compound; symmetry; system; method; result
ZrTa₂Nb₃N₆; C2/m, No. 12; external pressure of 12 GPa; DFT (PBE); near-Fermi-level density of states (DOS, window half-width ≈ 0.4 eV) 0.413 states/eV per atom
BaSrTi₂O₆; P4/mmm, No. 123; (100) plane strained biaxially by -2.4%; DFT (PBE); "c-axis lattice parameter 7.781 Å; theoretical density 5.627 g/cm³; nearest-neighbor distance averaged over all atoms 2.117 Å; shortest Ti–neighbor distance in the first coordination shell 1.909 Å; longest center-to-vertex distance in the Ti coordination polyhedron 2.031 Å; out-of-plane strain normal to (100) 1.804 %"
LaFe₆Co₆B₆; R3̄m, No. 166; -; DFT (PBE); maximum local spin moment 1.150 μB
Fe3Ga3N4Cl4; Imm2; +0.8% biaxial strain in the (001) plane; MACE-MPA-0 (machine-learned potential); "strain energy Es 0.757 meV/atom; mean in-plane stress (negative in compression) 0.980 GPa"